Simulation summary

Formula; System; Method; Remark; Isotropic ¹⁷⁷Hf hyperfine coupling a [MHz]; Axial ¹⁷⁷Hf hyperfine coupling b (A∥ = a + 2b) [MHz]
monoclinic HfO2; interstitial B, charge +2, spin 1/2, about C1 symmetry, nucleus: Hf with 7 O at 2.05 to 2.27 Å, 2.91 Å from the atom with the most spin; PBEsol on HSE06 geometries; "this charge is never the stable one; the isotropic part lacks core polarization"; 23.9; 5.93